Simulation summary

We ran DFT-r2SCAN on an O atom (bonded to 2 In and 1 Ga; 3.57 Å from the defect) at an O vacancy holding two H (charge +2; as one H on metal and a hydroxyl; the missing O was bonded to 2 In and 1 Ga; nearest metals Ga at 1.9 Å, In at 2.0 Å, In at 2.3 Å, Ga at 3.3 Å and Zn at 3.6 Å) in amorphous InGaZnO4 generated with a cooling rate of 3 K/ps (remark: such values missed their lab check; a learned potential made the glass) and found that its NQCC C_Q for ¹⁷O is 3.98 MHz and its EFG asymmetry parameter η is 0.74.